DFT results

At the DFT (r2SCAN) level, an extra S atom in amorphous TiSi (in one cell, at the highest saddle of the easiest endless path, with nearby atoms Ti 2.16, Si 2.33, Ti 2.42, Si 2.43, Ti 2.45 Å away) (remark: a learned potential made the glass) shows a S imaginary frequency, lowest of 3 modes, frozen-host approximation of 37 cm^-1, an intermediate of the three vibrational eigenfrequencies of the S atom in a static host of 275 cm^-1 and a highest of the three S vibrational frequencies with host atoms fixed of 419 cm^-1.